Computed values

With DFT (PBE), we obtain for CdSSe4 (Pmn21) a hole mass (harmonic mean over directions) of 0.684 m_e. Calculations on NaLiY2S4 (#8) with mBJ yield a hole mass (harmonic mean over directions) of 0.775 m_e. Calculations on rutile-type ZnF2 (-0.8% uniaxial strain along [100]) with mBJ yield a hole mass (harmonic mean over directions) of 2.748 m_e. With PBE+D3(BJ), we obtain for GaB4P5 (#8) (remark: doubtful) a hole mass (harmonic mean over directions) of 0.313 m_e. Calculations on In2GaAl2P5 (#8) (+2.25% biaxial strain in the (100) plane) with DFT (PBEsol) yield a hole mass (harmonic mean over directions) of 0.246 m_e, an energy relative to the unstrained cell of 10.14 meV/atom and a mean in-plane stress, positive in tension of 3.216 GPa. Calculations on orthorhombic NaOH with DFT (PBE) (remark: doubtful) yield a hole mass (harmonic mean over directions) of 1.483 m_e. With DFT (PBEsol), we obtain for MgHgSe2 (Pm) (+1% biaxial strain in the (001) plane, other dimensions held) a hole mass (harmonic mean over directions) of 0.458 m_e, an energy relative to the unstrained cell of 1.806 meV/atom and a mean in-plane stress, positive in tension of 1.064 GPa. With DFT (PBE), we obtain for LiAuO (#70) (at 5 GPa) a hole mass (harmonic mean over directions) of 0.183 m_e.